Calculated properties

When Rb2EuCl4 in I4/mmm is calculated with r2SCAN+U, the θ_CW is -2.0 K. We ran DFT-r2SCAN on Sc4CoPd2 in R-3m and found that its θ_CW is -67 K. When EuPSe3 in P21/c is calculated with r2SCAN+U, the θ_CW is -2.1 K. When LaSc3Fe in Pm-3m is calculated with DFT-r2SCAN, the θ_CW is 18 K. We ran DFT-r2SCAN on 6H-perovskite LiBa3Os2O9 and found that its θ_CW is 43 K. When Sr2NiRuO6 in Fm-3m is calculated with DFT-r2SCAN, the θ_CW is 244 K. When Sr2FeGaO5 in Cmc21 is calculated with r2SCAN+U, the θ_CW is -76 K. We ran DFT-r2SCAN on Ba2SrIrO6 in Fm-3m and found that its θ_CW is -279 K.